An O atom (bonded to 2 In, 1 Ga and 1 Zn; 3.43 Å from the defect) at an O vacancy (charge 0; the missing O was bonded to 2 In and 1 Ga; nearest metals In at 1.3 Å, In at 1.8 Å, Ga at 2.9 Å, Zn at 3.3 Å and Zn at 3.5 Å) in amorphous mixed oxide of indium, gallium and zinc in the atomic proportions 1:3:2 was studied in r²SCAN (remark: not checked against measurements; a learned potential made the glass; with the core hole its sign may differ), where its O 1s BE shift (initial state only) vs. mean O BE of the defect-free film equals 0.09 eV and its O 1s binding energy shift in the initial-state approximation, relative to the same atom without the defect equals -0.01 eV. the reaction RuCl2(CO)3* → RuCl2(CO)2* + CO* on Ru/Si-terminated CsCl-type RuSi(110) precovered with 3.1 N(CH3)2 per nm² (periodic surface cell of 0.97 square nanometres) was studied in harmonic transition-state theory on r²SCAN+rVV10//rev-vdW-DF2 (remark: the same calculation in rev-vdW-DF2 missed its lab check on clean surfaces' barriers; the surface itself rearranges; the layer rearranges into a higher form than its reference, and a lower one may exist; may be too fast, as any rise to the separated fragments isn't counted; further bonds break past the saddle), where its 200 °C forward rate constant, log10(k/s⁻¹) equals 4.7, its 300 °C forward rate constant, log10(k/s⁻¹) equals 6.1, its 400 °C forward rate constant, log10(k/s⁻¹) equals 7.0 and its log10 of the reactive sticking coefficient at 300 °C, neglecting site blocking by the layer equals 0.0. Within optB88-vdW on rev-vdW-DF2 geometries, an ordered monolayer of the thiol C6HF5S (R-SH → RS* + H*, R = pentafluorophenyl, H* on a surface anion) on clean (101̄0) facet of GaN (surface density 4.06 molecules per nm², 2 in each cell) (remark: not checked against measurements) is found to have a monolayer formation energy per molecule from the uncoated substrate and the vapor (negative values favorable) of -3.14 eV. A Zn atom (bonded to 4 O; 2.42 Å from the defect) at interstitial H (charge -1; as a hydroxyl; nearest metals Zn at 2.4 Å, In at 2.6 Å, In at 2.7 Å, Ga at 2.9 Å and Zn at 2.9 Å) in amorphous mixed oxide of indium, gallium and zinc in the atomic proportions 1:1:2 was studied in HSE06 on r²SCAN geometries (remark: such values missed their lab check; a learned potential made the glass; it may ionize in a larger cell; metals trap two of the electrons, and in HSE06 such forms are almost never as stable as charge +1; includes a lasting rearrangement of the glass), where its ⁶⁷Zn quadrupolar coupling constant C_Q equals -17.0 MHz. Within harmonic transition-state theory on RPBE//rev-vdW-DF2, CH₃OH* → CH₃O* + H* on EtCp-precovered Mo(110) (2.3 EtCp/nm²) (periodic surface cell of 1.75 square nanometres) (remark: the reactant is unbound in this method, so this means little) is found to have a 200 °C forward rate constant, log10(k/s⁻¹) of 5.5, a 300 °C forward rate constant, log10(k/s⁻¹) of 6.6 and a 400 °C forward rate constant, log10(k/s⁻¹) of 7.4. Se on Zn's site in zinc-blende ZnSe (F-43m) (charge 0, atom: Zn with 4 Se at 2.37 to 2.49 Å, 4.7 Å from the defect) was studied in r²SCAN, where its ground-state Bader charge of Zn equals 0.79 e and its shift in the QTAIM atomic charge of Zn from its value in the defect-free crystal equals -0.01 e. Within r²SCAN on r²SCAN+rVV10 geometries, the reaction Si-O + CH3OH → Si-OCH3 + H-O of one molecule with one Si-O bond in vitreous La₂Si₂O₇ (at one 1.62 Å bond of the attacked SiO4 unit, selected for low transition-state energy, the leaving O bound to 1 Si and 2 La at 85° and 125° from the bond) (remark: not checked against measurements; a learned potential made the glass; other bonds change too; the search is unsure in glasses with a metal) is found to have a reactant complex energy with respect to the isolated molecule and the empty glass of -0.60 eV. Within rev-vdW-DF2, the band of the antisymmetric C-H stretch of CH3 bonded to Si (6 modes per cell) at the reacting site after the step SiMe3(NMe2) → SiMe3* + NMe2* on bare (111)-oriented Ag (slab model with a cell area of 1.2 nm²) (remark: the product may have lower forms) is found to have an average interatomic distance in the bonds that stretch of 1.103 Å. Within HSE06 on r²SCAN geometries, Si-site Co impurity at the 90-degree Shockley partial dislocation in Si (No. 227) (Burgers vector 1/6⟨112⟩, line along ⟨110⟩, glide plane (111), core structure: glide set, with the double-period reconstruction, one defect per 15.4 Å of line) (remark: not checked against measurements) is found to have a most stable charge state at the dislocation core with the Fermi level at mid-gap of 0.00 e, a stable q (bulk site, EF − EV = Eg/2) of -1 e, a charge transition level ε(0/-1) at the dislocation core, relative to the bulk VBM of 0.79 eV, a charge transition level ε(+1/0) in the bulk, relative to the VBM of 0.16 eV, a charge transition level ε(0/-1) in the bulk, relative to the VBM of 0.53 eV and a charge transition level ε(-1/-2) in the bulk, relative to the VBM of 0.93 eV. Within PBE0-D3(BJ)/SMD//B3LYP-D4, aqueous-phase scission of the gallium–nitrogen bond in Ga(NH₂)₂(NH₃)-NHGa(NH₂)₂(NH₃) (a molecular model for GaN) by H₃PO₄ (plus 3 explicit H2O, etchant conc. 1 M, route beginning with attachment of the incoming group to the metal) (remark: this method missed its lab check; the metal has fewer neighbors than in many solids, so may react far more easily than its film; the metal may hold too few waters; ωB97M-V's barriers on metals are below measured ones; forms with a further bridge, which can be much lower, were left out) is found to have a Gibbs energy of activation at 25 °C taken as the largest increase from the reactants or any preceding minimum of 39.3 kJ/mol and a log10 of the per-bond transition state theory rate in s⁻¹ at 25 °C in 1 M etchant of 5.9. An O atom (bonded to 1 Ga and 2 Zn; 2.95 Å from the defect) at interstitial H (charge -1; as H on metal; nearest metals Ga at 1.5 Å, Ga at 3.3 Å, Zn at 3.3 Å, Ga at 3.3 Å and Ga at 3.4 Å) in a-GaZnO (Ga:Zn = 2:1) was studied in r²SCAN (remark: not checked against measurements; a learned potential made the glass; usually not the lowest form at this charge; includes a lasting rearrangement of the glass; without the cell's charged background, about 0.2 eV higher per unit of positive charge; with the core hole its sign may differ), where its O 1s BE shift (initial state only) vs. mean O BE of the defect-free film equals -0.65 eV and its O 1s binding energy shift in the initial-state approximation, relative to the same atom without the defect equals 0.17 eV. a shorted capacitor of wurtzite AlN (0001) between TiC(110) electrodes (8 cation planes thick, rock-salt TiC strained to fit the film, single domain, planes counted from the interface that the polarization points away from) was studied in r²SCAN+rVV10 (remark: not checked against measurements; an electrode reconstructed; an interface reacted), where its polar cation–anion off-centring along the film normal in cation layer 7 equals 0.58 Å and its polar cation–anion off-centring along the film normal in cation layer 8 equals 0.60 Å. the TS of the protolysis TaHBr₄(g) + H₂(g) → TaH₂Br₃(g) + HBr(g) (via the spin-singlet route) was studied in ωB97X-D3(BJ), where its length of the developing hydrogen–bromine bond equals 1.47 Å and its Mayer bond order of the forming H-Br bond equals 0.81. Within RPBE on r²SCAN geometries, vacancy-mediated La diffusion in RuAl (No. 221) (La on an Ru site next to an Ru vacancy, the lowest-energy complex having La shifted to Al's site, μ limits set by elemental references or spontaneous vacancies, other phases excluded) (remark: the same calculation in r2SCAN missed its lab check; an upper bound; diffusion in real samples may be far faster) is found to have a diffusion activation energy at the equilibrium vacancy concentration under Ru-rich conditions of 3.37 eV and a diffusion activation energy at the equilibrium vacancy concentration under Al-rich conditions of 2.10 eV. Within r²SCAN+rVV10, enol-form 1,1,1,5,5,5-hexafluoroacetylacetone on bare Ta(110) (molecularly adsorbed at 0.81 per nm²) is found to have a q_ads (Bader, net) of -2.21 e and a change in work function on adsorption (ΔΦ) of -0.17 eV. the third transition state in the aqueous cleavage of the Sc-O bond of Sc(OH)2(H2O)-OSi(OH)3 (a cluster model of a silicate of Sc) by HCl (3 further explicit waters, etchant at 1 mol/L, its parts already together, a path on which the metal first binds the new group; at this point: Sc-O breaks) was studied in B3LYP-D4/C-PCM, where its Sc–O_LG distance (LG: leaving group) equals 3.136 Å and its imaginary frequency magnitude equals 66 1/cm.